Within DD-RSH-CAM, the Sb_Mg defect in Mg3CdTe4 (#215) (alloy with an ordered atomic arrangement) is found to have an emission FWHM at 300 K for hole capture in charge state 0 of 0.50 eV. Within RPBE//rev-vdW-DF2, CH3-precovered Mo(110) (7.1 CH3 per nm²) with adsorbed MoOF4 (cell cross-section 1.12 nm^2) (remark: the same calculation in rev-vdW-DF2 missed its lab check on clean surfaces; the layer rearranges into a higher form than its reference, and a lower one may exist; it may split as it lands) is found to have a weakening of adsorption relative to the clean surface (positive if weaker) of 2.62 eV.